Crystal & Symmetry & Case & Functional & Remark & Result \\
\hline
HfMoNi6 & P-6m2 & (0001) surface & r²SCAN & on the MoNi3 side of (0001), with the saddle 0.32 eV below the gas & barrier to splitting gaseous H2 in r2SCAN 0 eV \\
CuAl3P2Se2 & P-4m2 & - & r²SCAN & - & density 3.59 g/cm³; energy above competing phases 6 meV/atom; cohesive energy 4.06 eV/atom \\
Ba16NiSc7Mo8O48 & Fmmm & - & r²SCAN+U & - & formation energy -3.04 eV/atom \\
Ti2MoIr & Fm-3m & - & LDA & - & density 11.08 g/cm³; energy above competing phases -39 meV/atom; states at Fermi level 0.93 per eV per atom \\